Calculated properties

(101) face of low cristobalite (SiO₂) bearing 4.9 F atoms per nm², etch step (*O)3SiF + Cl(g) → (*O)2SiClF + *O• (Cl• breaking the Si-O back bond, from the Si side), 1.63 nm² supercell; rev-vdW-DF2//r²SCAN+rVV10 (remark: not checked against measurements; without the halogen atom's spin-orbit coupling); adsorption energy before reaction (negative if bound) -0.22 eV; reaction energy (from the separated reactants to the product) 0.95 eV
unpassivated clean GaAs(110) surface, reaction Mg(C5H5)2(g) → MgC5H5* + C5H5* (dissociative adsorption; MgC5H5 goes to the Ga atom and C5H5 to the As atom) at two top atoms that surface each other across a trough (bare Ga and bare As), surface cell area 1.35 nm²; r²SCAN+rVV10 (remark: not checked against measurements); adsorption energy before reaction (negative if bound) -0.91 eV; reaction energy (from the separated reactants to the product) 0.95 eV